First-principles data

Crystal; Space group; Case; Functional; Result
ZrPtSSe3; P3m1, trigonal; -; r2SCAN+D3(BJ); formation enthalpy -1.1 eV/atom
HfNi6Ga; P4/mmm; -; GGA-PBEsol; room-temperature resistivity 19 μΩ·cm
V2TaC2; C2/c, monoclinic; -; GGA-PBEsol; calculated energy band gap 0.0 eV
SrPtCuZn; R3m; +1.6% uniaxial strain along [1-100]; GGA-PBEsol; "electronic density of states near the Fermi level (within about 0.2 eV) 0.391 states/eV per atom; mean Fermi velocity ⟨v_F⟩ 6.144 10⁵ m/s; strain energy E_s 1.790 meV per atom; σ (uniaxial, tension positive) 1.638 GPa"
Co2HfGa; P4/mmm; +3% biaxial strain in the (001) plane; r2SCAN+SOC; "electronic density of states near the Fermi level (within about 0.2 eV) 0.284 states/eV per atom; maximum site-projected spin moment 0.789 μB; largest orbital moment magnitude on any atom 0.026 μB"
CaIn2O4; P21/m; -; r²SCAN; electron effective mass m* 0.33 m0
ordered Mg0.5Hg0.5S; P3m1, trigonal; -; GGA-PBEsol; "hole effective mass m_h* harmonically averaged over directions 0.251 m0; Voigt–Reuss–Hill shear modulus 16.29 GPa; polycrystalline Young's modulus (Hill) 44.71 GPa; elastic stiffness constant C11 82.60 GPa; elastic stiffness constant C12 51.23 GPa"
BaMnGa2Ge; P4/mmm, tetragonal; -; MACE-MPA-0 (machine-learned potential); "elastic stiffness constant C44 13.91 GPa; Voigt-Reuss-Hill Poisson ratio ν_VRH 0.271; speed of sound (longitudinal, polycrystalline) 3.986 km/s; aggregate shear-wave velocity V_S 2.233 km/s; Debye temperature Θ_D from the average sound velocity 262.6 K"